First-principles data

r2SCAN-L predicts that LiMgYAg (Pmm2, no. 25) (superlattice, 4/4 stacking) has a near-Fermi-level density of states (DOS, window half-width ≈ 0.4 eV) of 0.766 states/eV per atom.

r²SCAN gives CsRbCaMgSb2 (Pmm2, no. 25) (superlattice, 1/1 stacking) (remark: doubtful) a reciprocal of the direction-averaged inverse hole effective mass of 0.857 m_e.

HSE predicts that Pd6CuAuIn2 (C2, no. 5) (superlattice, 1/1 stacking) has a near-Fermi-level density of states (DOS, window half-width ≈ 0.4 eV) of 0.278 states/eV per atom.

SOGGA gives SrPt2Ge (R-3m, no. 166) a near-Fermi-level density of states (DOS, window half-width ≈ 0.4 eV) of 0.443 states/eV per atom.